Computed values

Task: estimate the HSE06 result for interstitial F in zinc-blende SiGe in F-43m (an ordered alloy, charge 0, spin 1/2, about Cs symmetry, nucleus: Ge with 4 Si at 2.38 to 2.41 Å, 3.26 Å from the atom with the most spin) (remark: this charge is never the stable one; the isotropic part lacks core polarization).
Answer: isotropic ⁷³Ge hyperfine coupling a -17.0 MHz and axial ⁷³Ge hyperfine coupling b (A∥ = a + 2b) 0.32 MHz

Q: What does HSE06 give for Cr on Al's site in InAl7N8 in Cm (an ordered alloy, on the 4b site with 4 N neighbours at a mean 1.89 Å) (remark: this method missed its lab check on levels)?
A: The zero phonon line (electron capture at charge +1) is 2.29 eV, the relaxation energy (electron capture at charge +1) is 0.87 eV, the mean phonon energy (electron capture at charge +1) is 91 meV, the lower bound on the Huang Rhys factor (electron capture at charge +1) is 9.6, the classical barrier to nonradiative capture (electron capture at charge +1) is 0.58 eV and the emission peak if radiative (electron capture at charge +1) is 1.42 eV.